Calculated properties

Calculations on the transition state of the gas-phase oxidative addition Rh(acac)(CO) + CH3CH2I → Rh(C2H5)(acac)I(CO) (singlet path; acac: acetylacetonate) with ωB97X-D3(BJ) yield a distance between the C and I atoms of the bond being broken of 2.39 angstrom, a Mayer bond order (MBO) of the C–I bond being broken of 0.67, a Rh···C separation in the nascent bond of 2.44 angstrom, a Mayer's bond order for the nascent rhodium-carbon bond of 0.36, a Rh···I separation in the nascent bond of 2.59 angstrom and a Mayer's bond order for the nascent rhodium-iodine bond of 0.72. With rev-vdW-DF2//r²SCAN+rVV10, we obtain for OH on the fluorinated β-Ga<sub>2</sub>O<sub>3</sub>(010) surface carrying 2.9 terminal and 8.7 bridging F atoms per nm² (0.73 intact molecules per nm²) (remark: not checked against measurements; the surface is metastable, as it has a lower form) a ΔE<sub>ads</sub> (negative means binding) of -1.35 eV. With ωB97M-V//ωB97X-D3(BJ), we obtain for the gas-phase dissociation S(OH)(OEt)⁻ (rearranged) → S(OH) + OEt⁻ (remark: not checked against measurements) an E<sub>diss</sub> at 0 K of 2.32 eV. With B3LYP-D4/C-PCM with 12 explicit outer waters, we obtain for [TiO<sub>2</sub>Cl(OH)]²⁻ in aqueous solution (tetrahedral shape, 2S + 1 = 1) a mean distance from titanium to the coordinated chlorine atoms of 2.348 angstrom, an average Ti=O bond length of 1.744 angstrom, a d<sub>avg</sub>(Ti–OH) of 1.875 angstrom, a n<sub>HB</sub> donated to outer-shell waters of 1 and a number of hydrogen bonds accepted from outer-sphere water molecules of 7. With transition-state theory with Eckart tunneling on ωB97M-V//ωB97X-D3(BJ), we obtain for gas-phase silyl group transfer between Rh(CH<sub>2</sub>CHCH<sub>2</sub>)(CO)<sub>2</sub> and Si<sub>2</sub>H<sub>6</sub> producing Rh(SiH<sub>3</sub>)(CO)<sub>2</sub> and SiH<sub>3</sub>CH<sub>2</sub>CHCH<sub>2</sub> (remark: not checked against measurements) a log10(k<sub>∞</sub>/cm³ molecule⁻¹ s⁻¹) at 100 °C of -19.4, a log10(k<sub>∞</sub>/cm³ molecule⁻¹ s⁻¹) at 200 °C of -18.5, a log10(k<sub>∞</sub>/cm³ molecule⁻¹ s⁻¹) at 300 °C of -17.8 and a log10(k<sub>∞</sub>/cm³ molecule⁻¹ s⁻¹) at 400 °C of -17.4. With r²SCAN+rVV10, we obtain for the etch step (*O)2SiF2 + PF3(g) → (*O)SiF3 + *OPF2 (PF3 breaking the Si-O back bond; once the site has reacted with 1 HF) on amorphous SiO<sub>2</sub> with a surface OH density of 4.1 nm⁻² (central Si with r(Si–F) = 1.57, 1.58 Å and r(Si–O) = 1.60, 1.61 Å before reaction, scissile bond 1.61 Å, A<sub>cell</sub> = 1.45 nm²) (remark: one patch of a glass that a learned potential made; one site of one small amorphous model; the surface is metastable, as it has a lower form) a change in outward dipole moment per cell from the initial surface to the adsorbed products of -0.07 e Å. Calculations on the gas-phase reaction GaMe(OH)2 → Ga(OH)2 + Me with ωB97M-V//PBE0-D3(BJ) (remark: not checked against measurements) yield a bond-breaking enthalpy at 298 K of 318.2 kJ/mol, a Gibbs free energy of reaction at 298 K and 1 bar of 275 kJ/mol, a Gibbs free energy of reaction at 500 K and 1 bar of 244 kJ/mol and a Gibbs free energy of reaction at 700 K and 1 bar of 213 kJ/mol. Calculations on anatase-type TiO<sub>2</sub> containing 2 interstitial Li and 2 Ti-site Y for every 8 formula units (lowest-energy configuration found, relaxed to zero stress, space group P-1, parent anatase axes with a ≤ b, single domain at 0 K and constant strain) with r²SCAN+rVV10 with PBEsol's Born charges and ε∞ (remark: this method missed its lab check; the anatase cell is partly reconstructed) yield a large-signal permittivity along a over ±1 MV/cm of 44.4, a dielectric polarisation induced along a by a 1 MV cm⁻¹ field of 3.84 μC/cm² and an energy storage density (ESD) for a field of 1 MV/cm parallel to a of 1.92 J/cm³. Calculations on MoSi2 in I4/mmm (C11b structure, in tension along [110], other stresses relaxed) with r²SCAN yield a true stress at 1% elongation of 4.33 GPa, a true stress at 2.5% elongation of 10.3 GPa, a true stress at 5% elongation of 18.9 GPa, a true stress at 7.5% elongation of 25.7 GPa and a true stress at 10% elongation of 30.9 GPa. Calculations on the gas-phase dissociative ionization e⁻ + Rh(allyl)2 → Rh(allyl)⁺ + allyl + 2 e⁻ with CCSD(T)//ωB97X-D3(BJ) (remark: not checked against measurements) yield a thermodynamic threshold (T = 0 K) of 9.68 eV. Calculations on C solute occupying an interstitial site at a Σ75 (3 -4 0)/(2 -11 10) asymmetric boundary in bcc W, θ = 52.2° (rank 122 among 135 sites, lowest MLIP energy first, solute density 0.66 nm⁻²) with LAK + Landauer transport (remark: the same calculation in r2SCAN missed its lab check on pure metals' clean boundaries) yield an additional specific resistance due to the solute of 0.010 fΩ m², a RA of 2.01 fΩ m², a ⟨R⟩ for electrons impinging from the (3 -4 0) grain of 58.9 %, a ⟨R⟩ for electrons impinging from the (2 -11 10) grain of 58.7 % and a Landauer G/A of 0.2919 ×10¹⁵ S/m². With GGA-PBEsol, we obtain for the band of the bend of CH bonded to three C (the higher in wavenumber of 2 such; 24 modes per cell) on diamond(100)-(2×1), with one H on each dimer atom (cell area 1.0 nm²) (remark: not checked against measurements; rough, from few k-points) an integrated IR absorption intensity per cell, summed over both in-plane polarisations of 28 km/mol. Calculations on gaseous CHCl (name: chloromethylene) with ωB97M-V//ωB97X-D3(BJ) (remark: not checked against measurements; a ground state's spin is unsure) yield an E(neutral) − E(anion) with both at the neutral equilibrium geometry of 0.87 eV. With r²SCAN + transition-state theory with a kT/h prefactor, we obtain for V_O defect in the interface region of Al<sub>2</sub>O<sub>3</sub> on GaN(0001) (1.1 Å into the amorphous Al2O3 from interface 2, the N face, (000-1), of GaN against Al2O3, total charge +1, reaction: H in the O vacancy → the vacancy + H on a nearby anion) (remark: one path at one site in one model; not checked against measurements) a lg(k<sub>f</sub>/s⁻¹), ZPE-corrected, at 125 °C of -13.8, a lg(k<sub>f</sub>/s⁻¹), ZPE-corrected, at 400 °C of -2.7, a zero-point-corrected log10 of the reverse reaction rate in s⁻¹ at 125 °C of 6.4 and a zero-point-corrected log10 of the reverse reaction rate in s⁻¹ at 400 °C of 9.3. With RPBE, we obtain for interstitial H next to interstitial O in diamond-cubic Ge in Fd-3m (at the measured lattice, charge +1, C2 symmetry, local vibrational mode: the 3rd highest of 5) a vibrational wavenumber in the harmonic approximation using a cell with 64 sites and a single k point of 593 cm⁻¹. With harmonic transition-state theory on RPBE//rev-vdW-DF2, we obtain for the NiSi(010) surface step CH<sub>4</sub>(ad) → CH<sub>3</sub>(ad) + H(ad) (Ni/Si-terminated, cell edges b < a < c) a decadic logarithm of the forward rate coefficient in s⁻¹ at 200 °C of -4.7, a decadic logarithm of the forward rate coefficient in s⁻¹ at 300 °C of -2.1, a decadic logarithm of the forward rate coefficient in s⁻¹ at 400 °C of -0.3, a log10 of the site-normalized backward rate constant in s⁻¹ at unit coverages, 300 °C of -1.8 and a log10 of the reactive sticking coefficient at 300 °C of -15.4. Calculations on the gas-phase DEA pathway of Sb(CF<sub>3</sub>)Cl<sub>2</sub> with SbCl<sub>2</sub>⁻ as the ionic fragment and CF<sub>3</sub> as the neutral fragment with ωB97M-V//ωB97X-D3(BJ) (remark: not checked against measurements; a ground state's spin is unsure) yield a thermodynamic threshold (T = 0 K) of 0.42 eV. Calculations on the (111) nanotwin three interplanar spacings thick in zinc monoselenide in #216 (both boundaries taken together, periodic images 59 Å apart) with HSE06 on r²SCAN geometries (remark: not checked against measurements; a shift away from the gap comes only from the repetition) yield a theoretical bandgap narrowing of -0.003 eV, a valence-band offset relative to the perfect crystal (positive when the edge is higher) of 0.005 eV and a conduction band minimum relative to that of the pristine bulk of 0.007 eV. Calculations on the gas-phase electron-impact dissociative ionization e + Hf(O)H → HfH⁺ + O + 2e with CCSD(T)//ωB97X-D3(BJ) (remark: not checked against measurements) yield a thermodynamic threshold (T = 0 K) of 14.58 eV. Calculations on substitutional F on the C site at the Si core of the basal 90° Shockley partial dislocation in carborundum in #186 (4H polytype, Burgers vector 1/3⟨1-100⟩, line along ⟨11-20⟩, glide plane (0001), core structure: glide set, with the double-period reconstruction, one defect per 12.3 Å of line) with r²SCAN (remark: this method missed its lab check in Si) yield a binding energy to the dislocation (positive = attractive) at a Fermi level 0.48 eV above the VBM of 1.82 eV and a binding energy to the dislocation (positive = attractive) at a Fermi level 2.4 eV above the VBM of 3.41 eV. Calculations on the Ge–F complex (Ge<sub>Zr</sub>–F<sub>i</sub>) in monoclinic zirconium(IV) oxide (most favourable atomic arrangement for each defect charge) with r²SCAN (remark: not checked against measurements) yield a lowest eigenvalue of the elastic dipole tensor in charge state -3, with the Fermi level at the VBM (positive for lattice expansion) of 10.2 eV, an intermediate principal value of the elastic dipole tensor (positive = expansive) for charge state -3, Fermi level at the VBM of 17.1 eV and a maximum principal elastic dipole, charge -3, E<sub>F</sub> − E<sub>VBM</sub> = 0 (positive for expansion) of 25.9 eV. Calculations on the gas-phase DEA pathway of Ga(SiH<sub>3</sub>)<sub>2</sub> with Ga(SiH<sub>3</sub>)⁻ as the ionic fragment and SiH<sub>3</sub> as the neutral fragment with PBE0-D3(BJ)//ωB97X-D3(BJ) (remark: not checked against measurements) yield a thermodynamic threshold (T = 0 K) of 0.82 eV. Calculations on a substrate-free layer, 1.27 nm thick, parallel to the (10-10) plane of tantalum(III) nitride in #187 (asymmetric slab of 10 atomic layers, Ta-terminated top surface, T = 300 K, transport along [1-210]) with PBEsol on rescaled r²SCAN geometries (remark: not checked against measurements; a slightly lower magnetic state may exist) yield a Sharvin conductance per width G<sub>Sh</sub>/W at a Fermi-level offset of -0.2 eV of 9.49 G₀/nm, a Sharvin conductance per width G<sub>Sh</sub>/W at a Fermi-level offset of -0.1 eV of 9.57 G₀/nm, a Sharvin conductance per width G<sub>Sh</sub>/W at a Fermi-level offset of +0.1 eV of 8.26 G₀/nm and a Sharvin conductance per width G<sub>Sh</sub>/W at a Fermi-level offset of +0.2 eV of 7.37 G₀/nm. With r²SCAN+rVV10//rev-vdW-DF2, we obtain for adsorbed MoO<sub>2</sub>I<sub>2</sub> on Mo(321) with preadsorbed Al at 5.4 atoms/nm² (surface cell area 1.11 nm²) (remark: the same calculation in rev-vdW-DF2 missed its lab check on clean surfaces; it may split as it lands) a binding energy to the surface (negative if bound) of -6.26 eV and a change in adsorbate binding energy from the clean surface (positive = weakened, negative = strengthened) of 1.55 eV. With r²SCAN on r²SCAN+rVV10 geometries, we obtain for one H2 molecule in a-Nb<sub>2</sub>O<sub>5</sub> (deepest energy well in a single cell, centered 2.43 Å from the closest atom of the undisturbed matrix, with a closest contact of 2.16 Å between H and O) (remark: not checked against measurements; a learned potential made the glass) an incorporation energy relative to the isolated gas species (negative if bound) of -0.05 eV. With r²SCAN+rVV10, we obtain for the reaction C5H7O2* + H2O → Hacac + OH* at a full inhibitor layer of acetylacetone (enol) (bound by Hacac + OH* → C5H7O2* + H2O; 2.8 per nm²) on wz-CoO(0001) with 5.7 bridging OH nm⁻², as a model of the native oxide on cobalt (1.40 nm² supercell) (remark: the saddle may be that of another motion) a QTAIM charge of the reacting H atom at the transition state of 0.60 e. Calculations on F incorporated on the O sublattice (F<sub>O</sub>) in IGZO in #160 (ordered configuration, Ga1Zn3-coordinated O site, defect charge +1, 1×10²⁰ defects per cm³, scattering by free carriers not included) with r²SCAN + T-matrix and Boltzmann transport (remark: this method missed its lab check on dopants that give free carriers; the real, disordered material conducts heat much less well) yield an average mass-only phonon-defect scattering rate at 0.5 THz of 1.1e-05 ns⁻¹, an average mass-only phonon-defect scattering rate at 1 THz of 0.00017 ns⁻¹, an average mass-only phonon-defect scattering rate at 1.5 THz of 0.00087 ns⁻¹, an average mass-only phonon-defect scattering rate at 2 THz of 0.0030 ns⁻¹, an average mass-only phonon-defect scattering rate at 3 THz of 0.023 ns⁻¹ and an average mass-only phonon-defect scattering rate at 4 THz of 0.043 ns⁻¹. Calculations on the removal of one surface atom as SiCl2(g) on initially clean Si(100)-p(2×2) with buckled dimers after adsorption of 13.5 Cl atoms per nm² (1.18 nm² surface cell) with HSE06//r²SCAN+rVV10 (remark: not checked against measurements; a rebuilt layer, which a real surface needn't reach; an upper bound) yield an E<sub>rem</sub>, lowest value among the sites found, any ligands sourced from the surface of 1.32 eV. Calculations on the gas-phase reaction [Mg(OH)2]2 → 2 Mg(OH)2 with a collision-limit estimate on CCSD(T)//PBE0-D3(BJ) (remark: not checked against measurements) yield a log10 of the upper-bound first-order rate constant (s⁻¹) in the high-pressure limit at 200 °C of -13.0, a log10 of the upper-bound first-order rate constant (s⁻¹) in the high-pressure limit at 300 °C of -7.5 and a log10 of the upper-bound first-order rate constant (s⁻¹) in the high-pressure limit at 400 °C of -3.6. With LAK on r²SCAN geometries, we obtain for an O atom (bonded to 3 In; 3.08 Å from the defect) at an O vacancy holding one H (charge -1; as H on metal; the missing O was bonded to 3 In and 1 Ga; nearest metals Ga at 1.6 Å, In at 2.2 Å, In at 2.4 Å, In at 2.5 Å and Ga at 3.4 Å) in amorphous In-Ga-Zn-O (In:Ga:Zn = 2:1:2) (remark: such values missed their lab check; a learned potential made the glass; it may ionize in a larger cell; metals trap two of the electrons, and in HSE06 such forms are almost never as stable as charge +1; includes a lasting rearrangement of the glass) a ¹⁷O quadrupolar coupling constant C_Q of 4.77 MHz. With a mean-field microkinetic model on RPBE//rev-vdW-DF2 (worse than guessing on published processes), we obtain for thermally activated (plasma-free) ALD of WSi<sub>2</sub> on tetragonal WSi<sub>2</sub>(112) with Si termination, exposures in the order WCl<sub>5</sub>, SiCl<sub>4</sub>, H<sub>2</sub> (doses: 10 Pa for 2 s then 100 Pa for 10 s then 100 Pa for 10 s, with 5 s purges) (remark: this model missed its lab check; some by-products' volatility is assumed; saturation is unsure, as dense layers rebuild the surface; no growth of WSi2; that may be false, as this functional puts deposition too far uphill; not yet steady) a net growth per cycle (GPC) of Si at 100 °C of -0.019 atoms/nm², a net growth per cycle (GPC) of W at 100 °C of 0.00 atoms/nm², a net growth per cycle (GPC) of Si at 200 °C of 0.00 atoms/nm² and a net growth per cycle (GPC) of W at 200 °C of 0.00 atoms/nm². With rev-vdW-DF2 with HSE06 band edges, we obtain for an interstitial Zn atom (Zn<sub>i</sub>) in diarsenic triselenide in #12 (chemical potentials referenced to the elemental phases) (remark: a lower state may be missing; not checked against measurements) a defect formation energy at mid-gap of -0.04 eV and a preferred defect charge q with the electron chemical potential at mid-gap of 0.00 e.